Computed values

A Zn atom (bonded to 4 O; 3.56 Å from the defect) at an O vacancy holding one H (charge -1; as H on metal; the missing O was bonded to 2 In and 2 Zn; nearest metals Zn at 1.9 Å, In at 2.1 Å, In at 2.3 Å, Zn at 2.7 Å and Zn at 3.2 Å) in amorphous ternary oxide containing indium and zinc in a mole ratio of 1 to 2 was studied in HSE06 on r2SCAN geometries (remark: such values missed their lab check; a learned potential made the glass; it may ionize in a larger cell; metals trap two of the electrons, and in HSE06 such forms are almost never as stable as charge +1), where its ⁶⁷Zn quadrupolar coupling constant C_Q equals -15.7 MHz.